Calculated properties

At the B3LYP-D4/C-PCM level, the second transition state in the aqueous cleavage of the Sn-O bond of Sn(OH)3-OSn(OH)2CH3 (a cluster model of a tin-oxo resist) by F⁻ (3 further explicit waters, etchant at 1 mol/L, a path on which the metal first binds the new group; at this point: Sn-O breaks) shows a Sn-O distance (bond to the leaving group) of 3.107 Å and a magnitude of the imaginary frequency of 85 cm-1. At the RPBE//rev-vdW-DF2 level, TiCl₄ [No. 14] (remark: not checked against measurements; has imaginary modes) shows a harmonic enthalpy of formation at 298 K (from solid Ti and Cl2 gas at 1 bar) of -1.568 eV/atom. At the DFT (r2SCAN) level, the Cl_Si defect in OsSi [No. 221] (remark: not checked against measurements) shows a formation energy relative to that of Cl's most stable site (extreme Os-rich limit, where a native defect costs no energy) of 0.00 eV, a formation energy relative to that of Cl's most stable site (extreme Si-rich limit, where a native defect costs no energy) of 1.66 eV and a formation energy relative to that of Cl's most stable site (chemical potentials midway between their two extremes) of 0.07 eV. At the HSE06 on r²SCAN geometries level, an O atom (bonded to 1 In and 2 Ga; 2.78 Å from the defect) at an O vacancy (charge +2; the missing O was bonded to 1 In, 1 Ga and 1 Zn; nearest metals Ga at 1.7 Å, Zn at 2.4 Å, In at 2.9 Å, Zn at 3.1 Å and In at 3.6 Å) in InGaZnO₄ (amorphous, quench rate = 270 K/ps) (remark: such values missed their lab check; a learned potential made the glass; the structure isn't a minimum in HSE06) shows a quadrupole coupling C_Q of ¹⁷O of 4.87 MHz. At the DFT (LDA) level, anatase TiO₂ co-doped with 1 Zn on Ti and 2 F on O sites per 8 formula units (lowest arrangement found, stress-free) (remark: the same calculation in r2SCAN+rVV10 missed its lab check; these methods wrongly put other TiO2 phases below rutile) shows an energy relative to the rutile phase of 35.4 meV per formula unit. At the rev-vdW-DF2 level, a 4-monolayer MoS₂ film stacked AbA, CaC, BcB, CbC from bottom to top (sites lettered from the bottom, anions in capitals) (remark: not checked against measurements) shows a spacing between the facing atomic planes of layers 1 and 2 (from the bottom) of 3.018 Å, a spacing between the facing atomic planes of layers 2 and 3 (from the bottom) of 3.017 Å and a spacing between the facing atomic planes of layers 3 and 4 (from the bottom) of 3.041 Å. At the PBEsol ΔSCF on r²SCAN geometries level, interstitial O in α-quartz SiO2 [P3221] (charge 0, atom: O with 1 O at 1.48 Å and 1 Si at 1.66 Å, part of the defect) (remark: such values missed their lab check; less sure, as charge may have moved towards the hole) shows a core-level O 1s binding-energy shift (relative to the perfect crystal) of 0.81 eV. At the transition-state theory on CCSD(T)//PBE0-D3(BJ) level, the gas-phase reaction NiF2 + SiH4 → NiHF + SiH3F (remark: not checked against measurements; the program warned about an electronic state; oxidative addition wasn't searched) shows a log10 of the rate per molecule in s⁻¹ under 100 Pa of the co-reactant (200 °C) of 4.4, a log10 of the rate per molecule in s⁻¹ under 100 Pa of the co-reactant (300 °C) of 4.3 and a log10 of the rate per molecule in s⁻¹ under 100 Pa of the co-reactant (400 °C) of 4.3.